Simulation summary

We ran rev-vdW-DF2 on gaseous Co(C7H9N)2(hfac)2 (C7H9N has SMILES CCc1ccncc1) (from the crystal with space group P21/c, 2 formula units per primitive cell, an ordered model of a disordered crystal) and found that its dipole moment magnitude is 0.04 D, its Co-O bond length (avg.) is 2.021 angstrom and its Co-N bond length (avg.) is 2.116 angstrom.
When an interstitial H atom next to an As vacancy in zinc-blende aluminum arsenide (charge +2, C3v symmetry, local vibrational mode: the 3rd highest of 3, mostly of atoms other than the defect's H, in a phonon gap) is calculated with HSE06 at r2SCAN's lattice (remark: its lab check passed, but had no case like this), the harmonic vibrational frequency (64-site supercell, single k-point) is 277 cm-1.
We ran rev-vdW-DF2 on the reaction CoO(Cp)* → Co(Cp)* + O* on Co(0001) and found that its ν_imag of the transition state (magnitude, slab frozen) is 127 cm-1, its total net Bader charge of the adsorbed species in the TS geometry is -0.68 e and its ZPE(TS) − ZPE(reactant state) is -0.04 eV.
When a N atom occupying an O lattice site in bixbyite indium(III) oxide [Ia-3, #206] (charge +2, spin 1/2, about C1 symmetry, nucleus: O with 4 In at 2.09 to 2.29 Å, 3.23 Å from the atom with the most spin) is calculated with HSE06 hybrid DFT, the isotropic hyperfine parameter a for ¹⁷O is -7.20 MHz, the ¹⁷O anisotropic HFCC A_aniso (A∥ = A_iso + 2A_aniso) is -4.53 MHz, the ¹⁷O quadrupole coupling constant is -1.45 MHz, the quadrupolar asymmetry parameter ηQ is 0.61, the atomic spin population (Voronoi partitioning) is 0.025 electrons and the atomic s spin population ρs (PAW sphere) is 0.001 electrons.
When a substitutional Zn atom next to a substitutional In atom in diamond cubic silicon (net spin 1 μB at charge 0 and 0 μB at charge -1) is calculated with HSE06 hybrid DFT (remark: such values missed their lab check), the PL band width W(0 K) for electron capture by the 0 state is 0.10 eV and the FWHM at 0 K of the luminescence from hole capture by a centre of charge -1 is 0.05 eV.
We ran ωB97M-V//ωB97X-D3(BJ) on the gas-phase protolysis Ti(CH3)2Cp2 + CH3OH → Ti(CH3O)(CH3)2Cp + CpH (remark: this method missed its lab check on activation energies; part of the path wasn't followed, so the barrier may be higher) and found that its H(TS) − H(separated reactants) at 298 K on the singlet (S = 0) surface is 80.4 kJ mol⁻¹.
We ran rev-vdW-DF2 on CH3CH(CH3)NCHCHNC(CH3)CH3(ads) → CH3CH(CH3)NCHCHNC(CH2)CH3(ads) + H(ads) on NiSi(010) (Ni/Si termination, b < a < c) (remark: this method missed its lab check) and found that its activation energy from the adsorbed reactant is 0.89 eV.
We ran GGA-PBEsol on the band of the bend of CH bonded to two C and Ir (mixed with the C-C stretch of CH bonded to two C and Ir; bend of CH bonded to two C and Ru; the 3rd highest in wavenumber of 5 such; 2 modes per cell) at the reacting site after the step RuCp2 → Ru(C5H5)* + C5H5* on adsorbate-free Ir(111) (1.0 nm² cell) (remark: such values missed their lab check in r2SCAN+rVV10; the product may have lower forms) and found that its intensity-weighted mean harmonic frequency is 1025 cm-1.
When the reaction Si-Si + H2S → Si-SH + H-Si of one molecule with one Si-Si bond in hydrogenated a-SiC containing 42 atom % H (Si40C44H60 supercell) (lowest found in a search over such bonds) is calculated with PBE0-D3(BJ) on r2SCAN+rVV10 geometries (remark: the same calculation in r2SCAN+rVV10 missed its lab check on reaction energies; the glass is a bond-switching model), the energy of reaction from the separated gas molecule and glass, negative when energetically favored is -0.13 eV.
We ran r2SCAN+rVV10 on the band of the rock of CH3 bonded to three Ru (2 modes per cell) at the reacting site after the step NMe2* → NMe* + CH3* (earlier: NMe2 is adsorbed alone) on adsorbate-free Ru(0001) (1.0 nm² cell) (remark: such values missed their lab check in r2SCAN+rVV10; the product may have lower forms) and found that its intensity-weighted mean harmonic frequency is 467 cm-1 and its harmonic wavenumber with deuterium substituted for hydrogen is 350 cm-1.
We ran HSE06 on r2SCAN geometries on an O atom (bonded to 4 Ga; 3.88 Å from the defect) at interstitial H (charge -1; as a hydroxyl; nearest metals Ga at 2.4 Å, Ga at 2.6 Å, Ga at 2.8 Å, Ga at 2.8 Å and Ga at 2.9 Å) in amorphous Ga2O3 (remark: such values missed their lab check; a learned potential made the glass; metals trap two of the electrons) and found that its C_Q(¹⁷O) is 3.05 MHz.
We ran GGA-PBEsol on a cluster of 4 Mg atoms on a single layer of 1T-PtSe2 (lowest form found, unreacted with the surface) (remark: the same calculation in r2SCAN+rVV10 missed its lab check; rests on an intact structure that is metastable against reacting with the surface; the flat form isn't level) and found that its island binding energy per atom with respect to well-separated adatoms (> 0 if bound) is 0.14 eV, its energy required to detach a single atom from the cluster onto the bare surface as an isolated adatom is 0.27 eV, its excess energy per atom relative to the bulk metal is 0.62 eV, its cohesive energy per atom of the adsorbed cluster, including its bonding to the surface, vs. free atoms (positive = bound) is 1.10 eV and its binding energy relative to separate adsorbed clusters of 2 and 2 atoms (positive if bound) is 0.57 eV.
When SiIN(CH3)2(ads) → SiN(CH3)2(ads) + I(ads) on C54-TiSi2(131) (Si/Ti termination, a < b < c) is calculated with harmonic transition-state theory on optB88-vdW//rev-vdW-DF2 (remark: the same calculation in rev-vdW-DF2 missed its lab check on barriers), the common logarithm of the rate constant of the back reaction in s⁻¹ per site, at 300 °C and unit coverages is 5.4.
When the aqueous-phase HCl attack that cleaves the Hf–O bond of the Hf-silicate model cluster Hf(OH)3-OSi(OH)3 (3 further explicit waters, etchant at 1 mol/L, its parts already together, a path on which the metal first binds the new group) is calculated with r2SCAN-D4/SMD//B3LYP-D4 (remark: this method missed its lab check; the metal has fewer neighbors than in many solids, so may react far more easily than its film; the metal may hold too few waters; ωB97M-V's barriers on metals are below measured ones; forms with a further bridge, which can be much lower, were left out), the log10 of the per-bond transition state theory rate in s⁻¹ at 25 °C with 1 M preformed etchant complex is 1.2.
When the gas-phase ligand exchange Ta(CH3)3I2 + Al(CH3)3 → Ta(CH3)4I + Al(CH3)2I is calculated with transition-state theory with Eckart tunneling on PBE0-D3(BJ)//ωB97X-D3(BJ) (remark: not checked against measurements; a lower saddle may exist; overstated, as the saddle lies below the reactants), the log10 k_HPL at 100 °C (k in cm³/molecule/s) is -14.4, the log10 k_HPL at 200 °C (k in cm³/molecule/s) is -14.5, the log10 k_HPL at 300 °C (k in cm³/molecule/s) is -14.6 and the log10 k_HPL at 400 °C (k in cm³/molecule/s) is -14.6.
We ran transition-state theory on RPBE//r2SCAN+rVV10 on the etch step (*O)3SiF + HF(g) → (*O)2SiF2 + *OH (HF breaking the Si-O back bond; biaxially strained by -4%) on α-cristobalite SiO2(101) at a single-silanol coverage of 4.9 groups/nm² (1.50 nm² cell) (remark: r2SCAN+rVV10 missed its lab check on barriers) and found that its base-10 logarithm of the reaction rate in s⁻¹ per unoccupied site, starting from the gaseous reactant at 1 Torr and 25 °C is -20.2, its base-10 logarithm of the reaction rate in s⁻¹ per unoccupied site, starting from the gaseous reactant at 1 Torr and 250 °C is -10.5, its base-10 logarithm of the reaction rate in s⁻¹ per unoccupied site, starting from the gaseous reactant at 1 Torr and 600 °C is -5.3, its log base 10 of the per-second reaction rate constant of the adsorbed species at 25 °C is -15.8, its log base 10 of the per-second reaction rate constant of the adsorbed species at 250 °C is -3.7 and its log base 10 of the per-second reaction rate constant of the adsorbed species at 600 °C is 2.7.
When the removal of one surface atom as AsF3(g) on F-covered GaAs(110) at a coverage of 4.4 F atoms/nm², starting from the clean surface (1.35 nm² cell) is calculated with HSE06//r2SCAN+rVV10 (remark: not checked against measurements; a rebuilt layer, which a real surface needn't reach; an upper bound), the ΔE_rem (minimum over sites found, any ligands supplied by the surface) is 4.10 eV.
When the band of the bend of NH bonded to two B and Si (mixed with the bend of NH bonded to two Si; the lower in wavenumber of 2 such; one mode per cell) at the reacting site after the step N-H* + B2H6 → N-B2H5* + H2 on β-Si3N4(0001) with 6.0 NH2 and 6.0 NH per nm² (1.5 nm² cell) is calculated with r2SCAN+rVV10 (remark: the product may have lower forms), the contribution of the assigned motion to the band is 57 %.
When AlH(CH3)2* dissociation to Al(CH3)2* + H* on the (110) face of Al-terminated Al3Ti carrying 3.6 CH3CH(CH3)O per nm² (1.4 nm² cell) is calculated with harmonic transition-state theory on RPBE//rev-vdW-DF2 (remark: the layer rearranges into a higher form than its reference, and a lower one may exist; an adsorbed state may be short-lived; the barrier may be too low, as DFT didn't follow the whole path; the reactant is unbound in this method, so this means little), the log10 of the forward rate constant in s⁻¹ at 200 °C is 2.1, the log10 of the forward rate constant in s⁻¹ at 300 °C is 4.1 and the log10 of the forward rate constant in s⁻¹ at 400 °C is 5.6.
When the Si-C bond scission of SiF3-CH2OH by water in aqueous solution (cluster model of an as-made or plasma-exposed low-k film) (3 further explicit waters, in pure water, associative path) is calculated with ωB97M-V/SMD//B3LYP-D4 (remark: this method missed its lab check), the gas-phase electronic term ΔE‡_gas of the Gibbs energy of activation at 25 °C is 130.2 kJ mol⁻¹, the continuum solvation term of the activation Gibbs energy ΔG‡ at 25 °C is -45.8 kJ mol⁻¹, the zero-point component ΔE_ZPE of the Gibbs activation energy at 25 °C is -0.7 kJ mol⁻¹, the thermal enthalpy term ΔH‡_therm of the Gibbs energy of activation at 25 °C is -2.9 kJ mol⁻¹ and the -TΔS term in the Gibbs free energy barrier at 25 °C is 50.8 kJ mol⁻¹.
When Au on Zr's site in monoclinic ZrO2 [P21/c] (charge -2, spin 1/2, about C1 symmetry, nucleus: Zr with 7 O at 2.00 to 2.28 Å, 3.67 Å from the atom with the most spin) is calculated with r2SCAN on HSE06 geometries (remark: hardly checked against measurements for such a metal; the isotropic part is numerically unsure by about 3 MHz; the isotropic part lacks core polarization; in a test radical the isotropic part was over 25% off the all-electron value), the isotropic hyperfine parameter a for zirconium-91 is -5.98 MHz.
When O_i point defect near the interface of a-Al2O3 on a-In3GaZn2O8 (3.4 Å into the amorphous In3GaZn2O8 from interface 2, bonded to 1 In + 1 O + 1 Zn at charge 0, bonded to 1 In + 2 Zn at charge -2, Fermi level at the VBM of amorphous In3GaZn2O8, against O2 molecules) is calculated with HISS (remark: one site in one model; the defect moves or rebonds away from this site; not converged with the cell's size; its depth differs with its charge; not checked against measurements), the formation energy, charge state -2 is 4.17 eV.
When O2 dissociation (O2* → 2 O*) on Rh(211) with 1.7 preadsorbed Cp ligands per nm² (1.78 nm² cell) is calculated with harmonic transition-state theory on rev-vdW-DF2 (remark: this method missed its lab check on clean surfaces' barriers; it may split as it lands; the search may have missed a lower arrangement of the layer), the log10 of the forward rate constant in s⁻¹ at 200 °C is 11.1, the log10 of the forward rate constant in s⁻¹ at 300 °C is 11.5 and the log10 of the forward rate constant in s⁻¹ at 400 °C is 11.7.
We ran HSE06 hybrid DFT on a N atom occupying an O lattice site next to a F atom occupying an O lattice site in hexagonal lanthana [P-3m1, #164] (charge -1, spin 1/2, on the O site with 6 La at a mean 2.73 Å and the O site with 4 La at a mean 2.39 Å, about Cs symmetry, nucleus: F with 6 La at 2.73 to 2.87 Å and 5 O at 3.02 to 3.10 Å, part of the defect, 5.04 Å from the atom with the most spin) (remark: this charge is never the stable one; the defect's images may have set the spin's place) and found that its atomic spin population (Voronoi partitioning) is 0.015 electrons.